Calculated properties

rhombohedral Sr2RhCu (R3m, #160) by r2SCAN+rVV10 -> density 4.64 g/cm³, energy relative to competing phases -20 meV per atom, crystal binding energy relative to isolated atoms 3.63 eV per atom, density of states at the Fermi energy 0.59 per eV per atom
rhombohedral La4IrCu2Si3HBr (R3m, #160) by r2SCAN meta-GGA -> density 6.65 g/cm³, crystal binding energy relative to isolated atoms 4.95 eV per atom, density of states at the Fermi energy 0.417 per eV per atom
trigonal GeSb4Te4 (P-3m1, #164) by r2SCAN+D4 -> density 6.36 g/cm³, energy relative to competing phases 25 meV per atom, density of states at the Fermi energy 0.03 per eV per atom [observed: GeSb4Te4 (trigonal): density = 6.507 g/cm³ (calculated from X-ray cell)]
monoclinic NiCu4Ge (P2_1/m, #11) by r2SCAN meta-GGA -> density 9.12 g/cm³, energy relative to competing phases 43 meV per atom, crystal binding energy relative to isolated atoms 4.06 eV per atom, density of states at the Fermi energy 0.31 per eV per atom